Simulation summary

PBE predicts that the (110) surface of Heusler Rh2CuSn [Fm-3m] has a work function Φ of 4.68 eV. r2SCAN gives the (01-12) facet of yttrium aluminum silicide YAl2Si2 [P-3m1, no. 164] a work function Φ of 4.27 eV. r2SCAN gives the (10-12) facet of actinium platinum silicide AcPtSi [P63/mmc, no. 194] a work function Φ of 3.36 eV. r2SCAN predicts that the (110) surface of AuBe [Pm-3m] has a work function Φ of 5.07 eV. r2SCAN gives the (10-10) facet of Hf2Se (dihafnium selenide) [P63/mmc, no. 194] a work function Φ of 4.07 eV. r2SCAN predicts that the (210) surface of IrGa [P213] has a work function Φ of 4.90 eV. PBE predicts that the (0001) surface of BaPd2 [P6/mmm] has a work function Φ of 1.81 eV. r2SCAN+rVV10 predicts that the (101) facet of zirconium telluride Zr11Te8 [C2/m, no. 12] has a work function Φ of 3.85 eV. r2SCAN+rVV10 gives the (111) facet of lanthanum yttrium antimonide La3YSb2 [P-4m2, no. 115] a work function Φ of 3.10 eV. r2SCAN predicts that the (11-2) facet of intermetallic PdPtIn [C2/m, no. 12] has a work function Φ of 4.71 eV. PBE gives the (130) surface of BaSi2 [Cmmm] a work function Φ of 3.00 eV. r2SCAN predicts that the (110) facet of intermetallic LiHf4IrBi2 [I4/mcm, no. 140] has a work function Φ of 3.72 eV.